Within BLYP, the (100) surface plane of NbZr<sub>5</sub>C<sub>5</sub> (C2/m) (slab thickness = 14.7 Å) (remark: doubtful: it includes the strain energy of another functional's geometry) is found to have a surface energy of 2.99 J m-2.
The (11-20) surface plane of Al<sub>2</sub>Cu<sub>2</sub>Ag<sub>3</sub> (R3m) (slab thickness = 7.0 Å) was studied in DFT-LDA (remark: doubtful: it includes the strain energy of another functional's geometry), where its surface energy equals 1.28 J m-2.
The (010) surface of MgY3Pd2CuAl2 (Amm2) (6.2 Å film) was studied in vdW-DF-C09 (remark: doubtful: it includes the strain energy of another functional's geometry), where its surface energy equals 1.78 J m-2.
Within PET-OMAD-S (machine-learned potential), the (001) surface plane of Pd<sub>3</sub>AsSe (C2/m) (slab thickness = 12.8 Å) is found to have a surface energy of 0.47 J m-2.
The (11-20) surface plane of Co<sub>4</sub>Ir<sub>3</sub> (R3m) (slab thickness = 6.6 Å) was studied in DFT (r2SCAN) (remark: doubtful), where its surface energy equals 2.58 J m-2.
The (110) surface of Tl5Br4I (I4/mmm) (13.3 Å film) was studied in DFT (r2SCAN), where its surface energy equals 0.07 J m-2.
The (11-20) surface plane of GaRbSbH (P3m1) (slab thickness = 8.7 Å) was studied in hybrid DFT (HSE06), where its surface energy equals 0.36 J m-2.
Within r2SCAN+SOC, the (111) surface plane of antifluorite SnCa<sub>2</sub> (slab thickness = 8.6 Å) (remark: doubtful: it includes the strain energy of another functional's geometry) is found to have a surface energy of 0.50 J m-2.